Simulation summary

Cu2HgSiS2Se2 (space group Fmm2, orthorhombic) by PBEsol+D3 => calculated E_gap 0.6 eV